GeSe [R3m]
functional: r2SCAN+rVV10
theoretical density: 5.17 g/cm3
cohesive energy Ec: 3.59 eV per atom
DOS(EF): 0.026 per eV per atom
expt.: GeSe (Pnma): cohesive energy = 642 kJ/mol (heats of formation); GeSe (orthorhombic, Pnma): density = 5.52 g/cm³

In8GaPb2 [C2/m]
functional: r2SCAN
V/N: 26.8 Å³ per atom

Mn2Ti3GeO12 [Cmmm]
functional: r2SCAN+U
remark: without LO-TO splitting
highest-frequency Γ mode without LO–TO splitting: 809 1/cm

PtGe2 [Fm-3m]
functional: G0W0 from r2SCAN
hot-electron lifetime at 2 eV (G0W0): 8.4 fs
λ_IMFP of electrons at an energy of 2 eV (G0W0): 7.1 nm
λ_IMFP of electrons at an energy of 5 eV (G0W0): 2.8 nm
G0W0 quasiparticle lifetime of holes 2 eV below the Fermi level: 11.4 fs
G0W0 hole inelastic mean free path at 2 eV: 8.4 nm

L12 FePt3
functional: r2SCAN
modulus of rigidity (G): 96 GPa
E-modulus: 255 GPa

Ag3AuIn2Ga2Te8 [P-4], temperature: 900, bands: hse06, doping: 19
functional: Boltzmann transport with scattering in proportion to the density of states (r2SCAN's bands fitted to HSE06's, with spin-orbit coupling)
Seebeck coefficient at 900 K and an electron concentration of 10¹⁹ cm⁻³ (scattering rate proportional to the DOS): -76 uV/K
thermopower at 900 K for 10¹⁹ cm⁻³ hole doping with a scattering rate proportional to the density of states: 275 uV/K

KCaAg8Au2 [Pmmm]
functional: PBEsol
magnetization M: 0.00 μB per atom

LiTaI6 [R-3], temperature: 900, bands: hse06, carriers: holes, doping: 19
functional: strained cells' levels (r2SCAN, without spin-orbit coupling)
deformation potential E_def of the valence band: 1.9 eV